Computed values

Formula; Space group; Theory; Result
CsNaF3; C2/m; DFT (r2SCAN); "mh* (∥ b) 10 m_e; hole effective mass along the a axis 12 m_e"
MnHf(AsO4)2; I-4m2; r2SCAN+U; "effective hole mass parallel to the ab plane 6.2 m_e; c-axis hole effective mass 15 m_e"